DFT results

## bismuth in P4/nmm, tetragonal
PBEsol results
unit-cell parameter a: 4.544 angstrom
unit cell dimension c: 3.229 angstrom
ρ_calc: 10.41 g cm⁻³
nearest-neighbor distance averaged over all atoms: 3.226 angstrom
experiment: Bi (rhombohedral, R-3m): density 9.8 g/cm³ (298 K)